## CoAl5 (space group R-3c)
PET-OMat-S (machine-learned potential) results
Voigt–Reuss–Hill shear modulus: 22.44 GPa
isotropic Young's modulus in the Voigt–Reuss–Hill (VRH) scheme: 63.26 GPa
stiffness matrix element C11: 161.7 GPa
stiffness matrix element C12: 95.59 GPa
stiffness matrix element C13: 98.97 GPa
stiffness matrix element C33: 141.0 GPa

## RbNiCl3 (space group P6_3/mmc), -2.25% biaxial strain in the (0001) plane
PW91 results
net magnetization: 0.4 μB per atom

## K2MnCo2O4 (space group Cc)
PBE+U results
unit-cell parameter a: 15.03 Å
unit cell dimension b: 6.397 Å
lattice constant c: 5.936 Å
β angle of the conventional unit cell: 104.3 deg

## MgCdF4 (space group Cmmm)
GGA-PBEsol results
volume per atom: 13 Å3/atom